1. [Ta(C$_{2}$H$_{3}$O$_{2}$)(OH)$_{4}$(H$_{2}$O)](aq) + C$_{2}$H$_{4}$O$_{2}$ ⇌ [Ta(C$_{2}$H$_{3}$O$_{2}$)$_{2}$(OH)$_{3}$](aq) + 2 H$_{2}$O, ligand, in any protonation state: acetate: ωB97M-V/SMD//B3LYP-D4 with 12 explicit outer waters plus a DLPNO-CCSD(T) correction found without them (remark: not checked against measurements, and ωB97M-V/SMD's mean absolute error on binding constants is 1.8 log units) common logarithm of the reaction equilibrium constant at 25 °C 0.8
2. aqueous equilibrium [AsO2(OH)2]⁻ + C3H4O4 ⇌ [As(C3H2O4)(OH)4]⁻, ligand, in any protonation state: malonate: DLPNO-CCSD(T)/CBS//B3LYP-D4 plus ωB97M-V/SMD solvation with no outer waters (remark: not checked against measurements, and ωB97M-V/SMD's mean absolute error on binding constants is 8.1 log units) common logarithm of the reaction equilibrium constant at 25 °C -6.6